Simulation summary

crystal	symmetry	case	method	result
RbCuZnTe2	I-4m2, #119	-	r²SCAN+rVV10	magnetization M 0.00 μB per atom
MgTi4S8	F-43m	(100) surface	DFT-r2SCAN	vacuum work function 5.04 eV